PBE predicts that a sheet of 3R-WS2 (space group R3m) (2 layers) (remark: doubtful) has an E_vac − E_CBM of 3.82 eV.

LDA predicts that the (11-20) face of AlAs3Ga3P (space group R3m) (4.0 Å thick film) has an E_vac − E_CBM of 3.84 eV.

PBE gives the (001) face of tetragonal barium dioxide (10.4 Å thick film) an E_vac − E_CBM of 1.91 eV.

PBE+D4 gives the (10-10) face of 4H-carborundum (hydrogen-terminated film, 10.7 Å thick) an E_vac − E_CBM of 2.21 eV.

HSE06@PBE predicts that the (11-20) face of BGaP2 (space group P3m1) (7.1 Å thick film) has an E_vac − E_CBM of 3.90 eV.

PBE predicts that the (11-20) face of AlGaSb2 (space group R3m) (8.8 Å thick film) has an E_vac − E_CBM of 3.97 eV.

PBEsol predicts that the (100) face of Br4Cd3F2 (space group I4/mmm) (7.9 Å thick film) has an E_vac − E_CBM of 4.81 eV.

BLYP+D3 predicts that the (100) face of In2SSe (space group Pmn2_1) (4.1 Å thick film) has an E_vac − E_CBM of 4.10 eV.

PBE predicts that the (100) face of hafnium titanate (HfTiO4) (space group I-4m2) (5.8 Å thick film) has an E_vac − E_CBM of 4.02 eV.

HSE06@PBE predicts that a Pb-on-Ge substitution (Pb_Ge) in a sheet of germanium(II) sulfide (GeS) (substitution level 1/16) (remark: doubtful) has an E_vac − E_CBM of 3.11 eV.

PBE+D3(BJ) gives a free-standing 2D crystal of Bi4GeSnTe8 (space group Cm) (1 layer thick) (remark: doubtful) an E_vac − E_CBM of 4.83 eV.

LDA gives the (001) face of Ag2BaSe4Ti (space group I222) (4.2 Å thick film) an E_vac − E_CBM of 4.19 eV.

PBEsol gives the (010) face of GeSi3 (space group Imm2) (hydrogen-terminated film, 6.4 Å thick) an E_vac − E_CBM of 3.62 eV.

HSE06 gives a neutral Te vacancy defect (Vac_Te) (site 3 of 5) in a sheet of Bi2Sb2SeTe5 (supercell size: 20 atoms) (remark: doubtful) an E_vac − E_CBM of 4.69 eV.

PBEsol predicts that the (11-20) surface of In2Al3P2As3 (space group R3m) (8.1 Å film) has an E_vac − E_CBM of 4.17 eV.

vdW-DF-cx gives the (11-20) face of In5P4Sb (space group R3m) (8.5 Å thick film) an E_vac − E_CBM of 3.81 eV.

Experimentally, GaN (P63mc) has an electron affinity of 4.1 eV (n-type). PBEsol predicts that the (110) face of beta-gallium mononitride (11.1 Å thick film) has an E_vac − E_CBM of 4.25 eV.

As measured, SnO2 (P42/mnm) has an electron affinity of 4.3 eV. PW91 gives the (001) face of rutile tin(IV) oxide (4.8 Å thick film) an E_vac − E_CBM of 5.73 eV.

PBEsol predicts that the (11-20) surface of SnGeSeTe (space group R3m) (4.2 Å film) has an E_vac − E_CBM of 3.92 eV.

PBE+D3 gives a free-standing 2D crystal of GaIn2SSe2 (space group Cm) (2 ML) (remark: doubtful) an E_vac − E_CBM of 4.43 eV.

r²SCAN predicts that the (111) face of cubic strontium difluoride (space group Fm-3m) (9.9 Å thick film) has an E_vac − E_CBM of 0.89 eV.

PBE gives the (010) face of Pb4S3SnTe2 (space group I4mm) (6.2 Å thick film) an E_vac − E_CBM of 3.27 eV.

HSE06 gives the (11-20) surface of Al2PAs (space group R3m) (5.9 Å film) an E_vac − E_CBM of 4.97 eV.

LDA gives a sheet of Janus SnSSe (space group P3m1) (1 layer) (remark: doubtful) an E_vac − E_CBM of 5.34 eV.